DFT results

Compound & Space group & Method & Result & observed \\
\hline
YbFeGe & C2/m, monoclinic & r2SCAN & ω$_p$ 2.25 eV; rms Fermi velocity ⟨v_F²⟩^(1/2) 1.88 ×10⁵ m/s; λ × ρ$_0$ 19.4 ×10⁻¹⁶ Ω m²; lowest Drude plasma frequency 1.68 eV; largest intraband plasma frequency 2.89 eV; ρ$_{0λ}$ along the best axis 12.3 ×10⁻¹⁶ Ω m² & - \\
Sr$_3$EuIrO$_6$ & R$\bar{3}$c, rhombohedral & r2SCAN & electron effective mass 14.00 m_0 & - \\
RuNb$_3$(PO$_4$)$_6$ & R3, rhombohedral & r2SCAN & effective mass of conduction electrons within the a–b plane 43 m_0; conduction-band effective mass along c 19 m_0 & - \\
NpSbTe & P4/nmm, tetragonal & r²SCAN+rVV10 & Np 6d PDOS at E$_F$ (states/eV/Np atom) 0.035; Np 5f PDOS at E$_F$ (states/eV/Np atom) 0.16; Sb 5s PDOS at E$_F$ (states/eV/Sb atom) 0.013; Sb 5p PDOS at E$_F$ (states/eV/Sb atom) 0.12; Te 5s PDOS at E$_F$ (states/eV/Te atom) 0.002; Te 5p PDOS at E$_F$ (states/eV/Te atom) 0.11 & - \\
beta-As2Te3 & R-3m & r²SCAN+rVV10 & hole effective mass m$_h$* in the (001) plane 0.27 m_0; hole mass parallel to the c-axis 0.21 m_0 & As2Te3 (monoclinic, P21/c): hole mass 0.5 m_e (density-of-states) \\
Mg$_3$MnN$_4$ & Pmn2$_1$, orthorhombic & r2SCAN & elastic tensor component C$_{44}$ 58.2 GPa; elastic tensor component C$_{55}$ 59.9 GPa; elastic tensor component C$_{66}$ 48.4 GPa & - \\
Hf3Ag5 & P4/mmm & r2SCAN & CIELAB lightness L* 86; CIE 1976 a* coordinate -5; b* coordinate in CIELAB colour space 5; CIELAB chroma C* 7 & - \\
Mg$_6$PdIn$_2$ & P$\bar{6}$2m, hexagonal & r2SCAN & K$_0$ 50 GPa & - \\
Bi$_2$MnSe$_4$ & C2/m, monoclinic & r²SCAN+rVV10 & K$_0$ 49 GPa & - \\
CsScP$_2$Se$_2$S$_5$ & C2, monoclinic & r²SCAN+rVV10 & mean Bader charge on cesium atoms 0.85 e; mean Bader charge on scandium atoms 1.84 e; mean Bader charge on phosphorus atoms 1.30 e; mean Bader charge on selenium atoms -0.57 e; mean Bader charge on sulfur atoms -0.83 e & - \\
Y$_2$Fe$_5$Si$_4$ & Fmmm, orthorhombic & r2SCAN & Y 4d PDOS at E$_F$ (states/eV/Y atom) 0.43; Fe 3d PDOS at E$_F$ (states/eV/Fe atom) 0.46; Si 3p PDOS at E$_F$ (states/eV/Si atom) 0.14 & - \\
Th$_2$Cd$_3$Pb$_3$ & Pmmm, orthorhombic & r2SCAN & ρ × λ (worst axis) 15.5 ×10⁻¹⁶ Ω m² & - \\
Ba$_2$Pd$_4$InSn & P$\bar{3}$m1, trigonal & r2SCAN & optical reflectivity R at 450 nm 43 %; optical reflectivity R at 550 nm 44 %; optical reflectivity R at 633 nm 48 %; optical reflectivity R at 650 nm 50 % & - \\
Rh$_4$CuZnGa$_2$ & P4/mmm, tetragonal & r2SCAN & volume 13 A^3/atom & - \\
YPd$_4$In & F$\bar{4}$3m, cubic & r2SCAN & CIELAB lightness L* 82; CIE 1976 a* coordinate -7; b* coordinate in CIELAB colour space 10; CIELAB chroma C* 12 & - \\
BaAgF$_6$ & R$\bar{3}$m, rhombohedral & r2SCAN & volume 15 A^3/atom & - \\
K$_2$NaGaBr$_4$ & P2/m, monoclinic & r²SCAN+rVV10 & mean Bader basin volume V$_{Bader}$ of K 21.4 Å^3; mean Bader basin volume V$_{Bader}$ of Na 10.2 Å^3; mean Bader basin volume V$_{Bader}$ of Ga 24.4 Å^3; mean Bader basin volume V$_{Bader}$ of Br 43.5 Å^3 & - \\
LaPtCl & R$\bar{3}$m, rhombohedral & r²SCAN+rVV10 shifted to the HSE06 gap & static refractive index n(0) 3.45; electronic part of the relative permittivity (ε$_{el}$) 11.9; refractive index at 589 nm 3.94; birefringence Δn at long wavelengths 0.957; refractive-index anisotropy at 589 nm 1.081; direct absorption onset at α = 1 μm⁻¹ 1.78 eV & - \\
BaCuScTeSe2 & Cmcm & r²SCAN+rVV10 shifted to the HSE06 gap & real part of the refractive index for E ∥ a at 589 nm 3.23; refractive index n$_b$ at 589 nm 3.08; n$_c$(589 nm) 3.69 & - \\
CaPd$_3$Pt$_2$ & P6/mmm, hexagonal & r2SCAN & interband ε$_2$ at 0.5 eV 70; interband ε$_2$ at 0.75 eV 47; interband ε$_2$ at 1 eV 41; interband ε$_2$ at 1.25 eV 36; interband ε$_2$ at 1.5 eV 25; interband ε$_2$ at 2 eV 19 & - \\
Ti$_2$RuPt$_5$ & Pbam, orthorhombic & r2SCAN & occupation n_3d per Ti atom 2.8; occupied Ti 3d band center relative to the Fermi level -2.95 eV; occupation n_4d per Ru atom 7.3; occupied Ru 4d band center relative to the Fermi level -2.62 eV; occupation n_5d per Pt atom 8.9; occupied Pt 5d band center relative to the Fermi level -4.03 eV & - \\
Ni$_6$AlGe & P4/mmm, tetragonal & r2SCAN & mean Bader charge on nickel atoms -0.38 e; mean Bader charge on aluminum atoms 2.05 e; mean Bader charge on germanium atoms 0.23 e & - \\
ZrCu5Al7 & Imm2 & r2SCAN & interband ε$_2$ at 0.5 eV 82; interband ε$_2$ at 0.75 eV 51; interband ε$_2$ at 1 eV 37; interband ε$_2$ at 1.25 eV 30; interband ε$_2$ at 1.5 eV 28; interband ε$_2$ at 2 eV 29 & - \\
Rb$_3$La$_3$PaS$_8$ & R$\bar{3}$m, rhombohedral & r²SCAN+rVV10 & E_above_hull 28 meV per atom; E$_{coh}$ 5.24 eV per atom; theoretical density 4.02 g/cm³; SOC-corrected formation energy -2.125 eV per atom & - \\
SrMgPdGe$_2$ & I$\bar{4}$m2, tetragonal & r2SCAN & volume 21 A^3/atom & - \\
Ba$_2$Mg$_6$ZnGa & R$\bar{3}$m, rhombohedral & r2SCAN & ρ × λ (worst axis) 55.5 ×10⁻¹⁶ Ω m² & - \\
MnNiRh$_2$ & I$\bar{4}$m2, tetragonal & r2SCAN & heat of formation -0.2 eV per atom & - \\
Ba$_4$Bi$_3$CuO$_{12}$ & Im$\bar{3}$m, cubic & r2SCAN & Cu atomic magnetic moment μ(Cu) 0.46 μB & - \\
RbBiSe$_2$ & R$\bar{3}$m, rhombohedral & r²SCAN+rVV10 & hole effective mass m$_h$* in the (001) plane 0.94 m_0; hole mass parallel to the c-axis 7.3 m_0 & - \\
MgPaBr$_6$ & C2/m, monoclinic & r²SCAN+rVV10 & conduction-band effective mass along the [101] axis 3.4 m_0; conduction-band effective mass along the [10$\bar{1}$] axis 35 m_0 & - \\
LaIr2Sn2 & I4/mmm & r2SCAN & La 5d PDOS at E$_F$ (states/eV/La atom) 0.66; La 4f PDOS at E$_F$ (states/eV/La atom) 0.11; Ir 5d PDOS at E$_F$ (states/eV/Ir atom) 0.80; Sn 5s PDOS at E$_F$ (states/eV/Sn atom) 0.044; Sn 5p PDOS at E$_F$ (states/eV/Sn atom) 0.32 & - \\
Pb$_2$Ti$_3$O$_8$ & C2/m, monoclinic & r²SCAN+rVV10 & elastic tensor component C$_{44}$ 52.1 GPa; elastic tensor component C$_{55}$ 52.5 GPa; elastic tensor component C$_{66}$ 22.0 GPa; elastic tensor component C$_{15}$ -7.0 GPa; elastic tensor component C$_{25}$ -3.7 GPa; elastic tensor component C$_{35}$ -29.5 GPa & - \\